First-principles data

We ran LDA on the Se_S defect (3-fold site) in a sheet of scandium(III) sulfide (1 in every 21 substituted) and found that its EA is 5.22 eV.

When the neutral Ga_P defect in GaFe5P (P4/mmm) (supercell size: 28 atoms) is calculated with HSE06, the DOS within ~0.4 eV of EF is 0.366 states/eV per atom, the degree of spin polarisation around EF is -16.30 %, the net magnetic moment of the simulation cell (spin only) is 51.6 Bohr magnetons and the largest single-site spin moment (m_max) is 2.810 Bohr magnetons.

When the Ni_Pt defect (site 1 of 4) in AgPt9V2 (P4/mmm) (1 in every 18 substituted) is calculated with r2SCAN+rVV10, the substitution energy E_sub is 0.37 eV.

We ran GAM on the (101) PtV8 surface (I4/mmm) (8.6 Å thick film) and found that its DOS within ~0.2 eV of EF is 1.223 states/eV per atom.

When Zr4Rh4InGa3 (Imm2) is calculated with HSE06, the DOS within ~0.4 eV of EF is 0.502 states/eV per atom.

We ran HSE06 on Al3Cu2 (P-3m1) and found that its calculated bandgap energy is 0.00 eV.

We ran GGA-PBEsol on the (10-10) wurtzite cadmium telluride surface (P63mc) (15.8 Å thick film) and found that its ionisation energy is 5.25 eV. Experimentally, CdTe (phase not stated) has an ionisation energy of 5.78 eV (p-type, quoted as hole affinity).

When ordered Cd0.75Zn0.25Te (Cm) is calculated with MACE-MPA-0 (machine-learned potential), the cell volume per atom is 35.0 Å^3/atom.

We ran HSE06 on the (10-10) Zn3Ni2IrZr3 surface (P-62m) (18.3 Å thick film) and found that its DOS within ~0.2 eV of EF is 0.532 states/eV per atom.

When the neutral V_Ag defect (site 1 of 2) in CuAg2SiS4 (I-4) (vs. pure elements, 32 atoms/cell) is calculated with HSE06 (remark: doubtful: it includes the strain energy of another functional's geometry), the ΔEf is 1.58 eV.

When S substituting for O (3-fold site) in K3NaMo2O8 (P-3m1) (1 in 24) is calculated with BLYP (remark: doubtful: it includes the strain energy of another functional's geometry), the substitution energy E_sub is 2.17 eV.

When the (111) surface of Ag3ZnIn8 (Pm-3m) (11.3 Å film) is calculated with LDA, the work function φ is 4.26 eV.